We ran r2SCAN on the (011) surface of Ir2Si (space group Pnma) and found that its surface energy is 2.3 J/m². When a (321)-oriented surface of Ru₃Ge₇ (space group Im3̄m, no. 229) is calculated with r2SCAN, the surface energy is 1.3 J/m². When a (121)-oriented surface of orthorhombic YF₃ is calculated with r2SCAN, the surface energy is 0.8 J/m². We ran r2SCAN+rVV10 on a (100)-oriented surface of BaLaCuTe₃ (space group Pnma, no. 62) (remark: perhaps lowered by a distortion) and found that its surface energy is 0.6 J/m². We ran r2SCAN on the (102) surface of BeSiP2 (space group I-42d) and found that its surface energy is 1.3 J/m². We ran r2SCAN on a (110)-oriented surface of Tb₁₁Ni₄In₉ (space group Cmmm, no. 65) (ISPIN = 1) and found that its surface energy is 1.1 J/m². We ran r2SCAN+rVV10 on a (101̄1)-oriented surface of Na₂ICl (space group R3̄m, no. 166) and found that its surface energy is 0.3 J/m². When a (111̄)-oriented surface of Sr₂V₃O₉ (space group Cc, no. 9) is calculated with r2SCAN (remark: perhaps lowered by a distortion), the surface energy is 0.8 J/m². When the (110) surface of Mg8Ga16Si7CAs32 (space group I-42m) is calculated with r2SCAN, the surface energy is 0.7 J/m². When a (511̄)-oriented surface of Bi₁₄Mo₅O₃₆ (space group C2, no. 5) is calculated with r2SCAN, the surface energy is 0.5 J/m². We ran PBEsol on the (001) surface of Ta4N5 (space group I4/m) and found that its surface energy is 1.6 J/m². We ran r2SCAN on a (110)-oriented surface of Th₂Al₃Si (space group Pmm2, no. 25) and found that its surface energy is 1.2 J/m². When the (012) surface of Zr2AlGe (space group P21/m) is calculated with r2SCAN, the surface energy is 1.7 J/m². When the (111) surface of VW3 (space group Fm-3m) is calculated with r2SCAN, the surface energy is 3.8 J/m². We ran PBEsol on a (112)-oriented surface of V₅GeSi₂ (space group I4/mcm, no. 140) and found that its surface energy is 2.5 J/m². We ran r2SCAN+rVV10 on the (101) surface of Ba2MnTe3 (space group Pnma) and found that its surface energy is 0.5 J/m². When the (023) surface of SrGa2Te2Se2 (space group Cccm) is calculated with r2SCAN+rVV10 (remark: may be polar), the surface energy is 0.5 J/m². We ran r2SCAN on a (001)-oriented surface of La₃BiO₆ (space group C2/c, no. 15) and found that its surface energy is 0.5 J/m². When the (130) surface of BaCuO2 (space group Cmcm) is calculated with r2SCAN, the surface energy is 0.7 J/m². When a (114)-oriented surface of Ba₃Ag₄Cd₄ (space group Immm, no. 71) is calculated with r2SCAN, the surface energy is 0.5 J/m². We ran r2SCAN on a (101̄0)-oriented surface of TiNb₂O₆ (space group P321, no. 150) and found that its surface energy is 1.1 J/m². When a (011)-oriented surface of Sr₂P₂S₆ (space group P2₁/c, no. 14) is calculated with r2SCAN, the surface energy is 0.3 J/m². We ran r2SCAN on a (101̄)-oriented surface of SrAs₂S₄ (space group P1, no. 1) (remark: perhaps lowered by a distortion) and found that its surface energy is 0.2 J/m². When the (11-1) surface of Sc4V23PdGe24 (space group C2) is calculated with r2SCAN, the surface energy is 1.7 J/m². When the (10-12) surface of HfCu2P2 (space group P-3m1) is calculated with r2SCAN, the surface energy is 0.9 J/m². When the (0001) surface of HfZrN (space group P3m1) is calculated with r2SCAN, the surface energy is 2.1 J/m². We ran r2SCAN on a (100)-oriented surface of CaY₂S₂F₄ (space group I4/mmm, no. 139) and found that its surface energy is 0.8 J/m². We ran r2SCAN on the (110) surface of DyCu4Hg (space group F-43m) and found that its surface energy is 1.6 J/m². When the (001) surface of Cu3Mo2O8(OH)2 (space group P-1) is calculated with r2SCAN+U, the surface energy is 0.4 J/m². We ran r2SCAN on a (102)-oriented surface of Ag₂GaAlSe₄ (space group I4̄, no. 82) and found that its surface energy is 0.4 J/m². When a (110)-oriented surface of Sr₂ZnN₂ (space group I4/mmm, no. 139) is calculated with r2SCAN, the surface energy is 0.6 J/m². We ran r2SCAN on a (101̄1)-oriented surface of HoMo₆Se₈ (space group R3̄, no. 148) and found that its surface energy is 0.4 J/m².